| formula | space group | case | method | remark | result |
|---|---|---|---|---|---|
| Mn2GeCl6 | P-31m | - | DFT (LDA) | - | magnetization M 1.11 μB per atom |
| Fe2Co2Pd3 | R3m | +2.4% (0001) biaxial strain, out-of-plane dimension fixed | DFT (r2SCAN) | - | magnetization M 1.56 μB per atom |
| HfGeO4 | Pc | - | DFT (PBEsol) | - | formation energy per atom -2.70 eV/atom |
| Cr2Ir | Fd-3m | - | DFT (r2SCAN) | - | cell volume per atom 12.2 Å3/atom |
| AuAlSnSe4 | P1 | - | DFT (PBEsol) | - | R at 589 nm 31.56 %; RI at 589 nm 3.095; extinction coefficient k at 589 nm 1.149; RI at 193 nm 1.721; extinction coefficient k at 193 nm 2.093 |
| RbAsI4O12 | C2 | - | DFT (LDA) | doubtful: it includes the strain energy of another functional's geometry | formation energy per atom -0.61 eV/atom |
| SrGaTaO5 | C2/c | ε_[010] = +1.5%, uniaxial | PET-OMat-S (machine-learned potential) | - | energy relative to the unstrained structure 1.889 meV/atom; axial stress under uniaxial loading (tensile positive) 2.874 GPa |
| SrAg3 | P63/mmc | - | DFT (r2SCAN) | - | calculated band gap 0.00 eV |